DFT results

monoclinic intermetallic Co4Ni3Pd in #10 by r²SCAN => electronic DOS in a window of about ±0.2 eV centered on the Fermi energy 0.861 states/eV per atom, spin polarization around the Fermi energy -69.33 %, maximum spin magnetic moment on a single atom 1.948 μB
Hf2NiAl3 in R-3m by WC => electronic DOS in a window of about ±0.2 eV centered on the Fermi energy 0.878 states/eV per atom
tetragonal intermetallic InScBi in #129, fixed MgScBi cell by DFT-LDA => electronic DOS in a window of about ±0.2 eV centered on the Fermi energy 0.897 states/eV per atom
Hf2CrIr in P4/mmm by OFR2 => electronic DOS in a window of about ±0.2 eV centered on the Fermi energy 0.646 states/eV per atom, ⟨vF⟩ 3.448 10⁵ m/s, spin polarization around the Fermi energy -57.91 %, maximum spin magnetic moment on a single atom 1.302 μB